Calculated properties

In3Al2PSb4 (space group R3m)
functional: PBEsol
remark: without LO-TO splitting
highest Γ-point phonon frequency: 409 cm⁻¹

K2NiF4-type Rb2MgF4 (space group I4/mmm)
functional: MACE-MPA-0 (machine-learned potential)
remark: without LO-TO splitting
highest Γ-point phonon frequency: 401 cm⁻¹